We ran transition-state theory on optB88-vdW//r2SCAN+rVV10 on the reaction [C4H9S]* + Hf(NMe2)4 → NMe2* + [C4H9S]Hf(NMe2)3* (Hf(NMe2)4 = tetrakis(dimethylamido)hafnium) at a full inhibitor layer of butanethiol (bound by BuSH → C4H9S* + ½ H2; 5.9 per nm²) on clean (100) facet of Cu (1.01 nm² cell, gas at 10 Pa) (remark: not checked against measurements; a higher saddle may lie on the way; a surface atom is drawn up, over an unknown barrier; an inhibitor lifts off the surface, over an unknown barrier; from a constrained structure, not a true saddle; includes a rearrangement of the surface; the top may be a constrained point on the way into the layer; with estimated vibrations) and found that its Arrhenius activation energy at 250 °C, relative to the adsorbed state is 2.37 eV, its log10 of the first-order rate constant for reaction of the adsorbed species, in s⁻¹, at 250 °C is -13.0 and its log10 of the one-way (forward) rate per site in s⁻¹ at 250 °C, with no reverse reaction is -20.1.
When the reaction [C3H3N2]* + Ru(tmm)(CO)3 → [C3H3N2]Ru(tmm)(CO)2* + CO (Ru(tmm)(CO)3 = tricarbonyl(trimethylenemethane)ruthenium) at a full inhibitor layer of imidazole (bound by imidazole → C3H3N2* + ½ H2; 3.9 per nm²), less one molecule per cell, on bare TiN(100) slab (1.78 nm² cell, gas at 10 Pa) is calculated with transition-state theory on rev-vdW-DF2//r2SCAN+rVV10 (remark: not checked against measurements; an unconfirmed saddle; with estimated vibrations), the Arrhenius activation energy at 250 °C, relative to the adsorbed state is 1.31 eV, the log10 of the first-order rate constant for reaction of the adsorbed species, in s⁻¹, at 250 °C is 0.4, the base-10 logarithm of the reverse rate coefficient in s⁻¹ at 250 °C is 8.4 and the decadic logarithm of the reaction probability per incident molecule at 250 °C is -8.8.
When the reaction O-H* + LaCp3 → O-La(C5H5)2* + CpH (LaCp3 = tris(cyclopentadienyl)lanthanum) at a full inhibitor layer of (dimethylamino)trimethylsilane (bound by SiMe3(NMe2) + H* → SiC3H9* + C2H7N; 2.5 per nm²) on non-crystalline HfO2 with 6.7 surface OH groups per square nanometer (1.19 nm² cell, gas at 10 Pa) is calculated with transition-state theory on ωB97M-V//r2SCAN+rVV10 (remark: not checked against measurements; one patch of a glass that a learned potential made; with estimated vibrations), the Arrhenius activation energy at 250 °C, relative to the adsorbed state is 2.06 eV, the log10 of the first-order rate constant for reaction of the adsorbed species, in s⁻¹, at 250 °C is -8.3, the base-10 logarithm of the reverse rate coefficient in s⁻¹ at 250 °C is 6.3 and the decadic logarithm of the reaction probability per incident molecule at 250 °C is -14.4.
When the reaction [C2H3O2]* + CoCp(CO)2 → [C2H3O2]Co(C5H5)(CO)* + CO (CoCp(CO)2 = dicarbonyl(cyclopentadienyl)cobalt) at a full inhibitor layer of acetic acid (bound by AcOH + OH* → C2H3O2* + H2O; 3.4 per nm²) on non-crystalline SiO2 with 4.1 surface OH groups per square nanometer (1.45 nm² cell, gas at 10 Pa) is calculated with transition-state theory on HSE06-D3(BJ)//r2SCAN+rVV10 (remark: not checked against measurements; an unconfirmed saddle; its electronic state is in doubt; one patch of a glass that a learned potential made; the slab has a lower form; with estimated vibrations), the Arrhenius activation energy at 250 °C, relative to the adsorbed state is 1.73 eV, the log10 of the first-order rate constant for reaction of the adsorbed species, in s⁻¹, at 250 °C is -3.9, the base-10 logarithm of the reverse rate coefficient in s⁻¹ at 250 °C is 12.3 and the decadic logarithm of the reaction probability per incident molecule at 250 °C is -15.8.
We ran transition-state theory on rev-vdW-DF2//r2SCAN+rVV10 on the reaction [C4H9S]* + MoO2Cl2 → Cl* + [C4H9S]MoO2Cl at a full inhibitor layer of butanethiol (bound by BuSH → C4H9S* + ½ H2; 5.7 per nm²), less one molecule per cell, on (2×2)-O/Ru(0001) with 1/4 ML of O at hcp sites (1.76 nm² cell, gas at 10 Pa) (remark: not checked against measurements; from a constrained structure, not a true saddle; the reference layer relaxed to a lower form; the top may be a constrained point on the way into the layer; with estimated vibrations) and found that its Arrhenius activation energy at 400 °C, relative to the adsorbed state is 0.75 eV, its log10 of the first-order rate constant for reaction of the adsorbed species, in s⁻¹, at 400 °C is 7.3, its base-10 logarithm of the reverse rate coefficient in s⁻¹ at 400 °C is 10.4 and its decadic logarithm of the reaction probability per incident molecule at 400 °C is -7.1.
When the reaction C2H5S* + H2O → EtSH + OH* at a full inhibitor layer of ethanethiol (bound by EtSH → C2H5S* + ½ H2; 6.1 per nm²) on clean (110) facet of W (1.48 nm² cell, gas at 10 Pa) is calculated with transition-state theory on rev-vdW-DF2//r2SCAN+rVV10 (remark: r2SCAN+rVV10 missed its lab check on layers' densities and losses), the Arrhenius activation energy at 250 °C, relative to the adsorbed state is 0.38 eV, the log10 of the first-order rate constant for reaction of the adsorbed species, in s⁻¹, at 250 °C is 4.5, the base-10 logarithm of the reverse rate coefficient in s⁻¹ at 250 °C is 12.0, the activation energy from the local Arrhenius slope for gaseous product desorption at 250 °C is 1.12 eV, the log10 of the first-order rate constant for desorption of the gaseous product in s⁻¹ at 250 °C is 7.5 and the decadic logarithm of the reaction probability per incident molecule at 250 °C is -12.6.